Calculated properties

| Crystal | Case | Method | Remark | Result |
|---|---|---|---|---|
| low-density amorphous InGaZnO4 (5.24 g/cm³) | O atom (bonded to 1 In, 1 Ga and 1 Zn; 2.99 Å from the defect) at an O vacancy (charge +2; the missing O was bonded to 2 In, 1 Ga and 1 Zn; nearest metals Zn at 1.9 Å, Ga at 2.0 Å, In at 2.3 Å, In at 3.1 Å and In at 3.6 Å) | HSE06 on r²SCAN geometries | such values missed their lab check; a learned potential made the glass; includes a lasting rearrangement of the glass | ¹⁷O QCC (C_Q) 5.58 MHz |
| Ga2O3 in the amorphous phase | O atom (bonded to 3 Ga; 3.96 Å from the defect) at an O vacancy holding two H (charge +2; as one H on metal and a hydroxyl; the missing O was bonded to 4 Ga; nearest metals Ga at 1.8 Å, Ga at 2.1 Å, Ga at 2.2 Å, Ga at 2.4 Å and Ga at 3.3 Å) | LAK on r²SCAN geometries | such values missed their lab check; a learned potential made the glass | ¹⁷O QCC (C_Q) 4.77 MHz |
| amorphous indium gallium zinc oxide with an atomic ratio of In:Ga:Zn = 2:1:3 | O atom (bonded to 2 In and 2 Zn at 1.95 to 2.35 Å), defect-free, melt-quenched sample 2 | HSE06 on r²SCAN geometries | such values missed their lab check; a learned potential made the glass | ¹⁷O QCC (C_Q) 2.70 MHz |
| amorphous In-Ga oxide (In:Ga = 1:1) | O atom (bonded to 2 In and 1 Ga; 3.63 Å from the defect) at an O vacancy holding one H (charge +1; as H on metal; the missing O was bonded to 2 In and 1 Ga; nearest metals Ga at 1.7 Å, In at 2.1 Å, In at 2.8 Å, Ga at 3.1 Å and Ga at 3.2 Å) | r²SCAN | such values missed their lab check; a learned potential made the glass | ¹⁷O QCC (C_Q) 5.86 MHz; quadrupole asymmetry parameter η 0.53 |